Formula	Case	Theory	Remark	Initial-state In 1s core-level shift (CLS) from the mean binding energy of all In sites, averaged over the 10 with 5 O nearest neighbours [eV]	Initial-state In 1s core-level shift (CLS) from the mean binding energy of all In sites, averaged over the 13 with 6 O nearest neighbours [eV]
amorphous indium gallium oxide with an atomic In:Ga ratio of 1:2	24 In atoms, sample 4, generated by quenching, no defect introduced	r²SCAN	not checked against measurements; a learned potential made the glass	0.05	-0.07